Calculated properties

When MnIn2Se2S2 (C2) is calculated with r2SCAN+rVV10, the √⟨u²⟩ per Cartesian component for Mn at 298 K is 0.126 angstrom, the √⟨u²⟩ per Cartesian component for In at 298 K is 0.121 angstrom, the √⟨u²⟩ per Cartesian component for Se at 298 K is 0.119 angstrom and the √⟨u²⟩ per Cartesian component for S at 298 K is 0.121 angstrom.